| Crystal | Space group | System | Theory | Result |
|---|---|---|---|---|
| Sb₂Te₂Se | R3m, no. 160 | temperature: 300, doping: 20 | DFT-r2SCAN | conductivity mass with 10²⁰ electrons per cm³ at 300 K 0.64 mₑ; complexity factor with 10²⁰ electrons per cm³ at 300 K 0.3; peak power factor with electrons at 300 K for 10 fs along the best axis 7.5 μW/(cm K²); conductivity mass with 10²⁰ holes per cm³ at 300 K 0.41 mₑ; complexity factor with 10²⁰ holes per cm³ at 300 K 3.4; peak power factor with holes at 300 K for 10 fs along the best axis 11.2 μW/(cm K²) |
| CsSn | P4₂/nmc, no. 137 | temperature: 300, doping: 20 | DFT-r2SCAN | conductivity mass with 10²⁰ electrons per cm³ at 300 K 0.60 mₑ; complexity factor with 10²⁰ electrons per cm³ at 300 K 5.1; peak power factor with electrons at 300 K for 10 fs along the best axis 16.3 μW/(cm K²); conductivity mass with 10²⁰ holes per cm³ at 300 K 5.81 mₑ; complexity factor with 10²⁰ holes per cm³ at 300 K 1.1; peak power factor with holes at 300 K for 10 fs along the best axis 10.7 μW/(cm K²) |
| Cs₂CuSb | Cmcm, no. 63 | temperature: 300, doping: 20 | DFT-r2SCAN | conductivity mass with 10²⁰ electrons per cm³ at 300 K 0.59 mₑ; complexity factor with 10²⁰ electrons per cm³ at 300 K 7.1; peak power factor with electrons at 300 K for 10 fs along the best axis 33.2 μW/(cm K²); conductivity mass with 10²⁰ holes per cm³ at 300 K 2.97 mₑ; complexity factor with 10²⁰ holes per cm³ at 300 K 1.3; peak power factor with holes at 300 K for 10 fs along the best axis 23.6 μW/(cm K²) |
| NaCuSe | P4/nmm | temperature: 300, doping: 20 | r2SCAN with spin-orbit coupling | conductivity mass with 10²⁰ electrons per cm³ at 300 K 0.24 mₑ; peak power factor with electrons at 300 K for 10 fs 1.3 μW/(cm K²); peak power factor with electrons at 300 K for 10 fs along the best axis 1.4 μW/(cm K²); conductivity mass with 10²⁰ holes per cm³ at 300 K 0.96 mₑ; peak power factor with holes at 300 K for 10 fs 14.9 μW/(cm K²); peak power factor with holes at 300 K for 10 fs along the best axis 22.0 μW/(cm K²) |